First-principles data

Zr3C2Bi3 (No. 12) by DFT-r2SCAN => volumetric mass density 8.57 g/cc, energy relative to the most stable decomposition products 81 meV/atom, cohesive energy of the solid 5.50 eV per atom, total DOS at the Fermi energy 0.30 per eV per atom
Ca6La14BeSn7O42 (No. 146) by DFT-HSE06 => volumetric mass density 6.13 g/cc, energy relative to the most stable decomposition products 58 meV/atom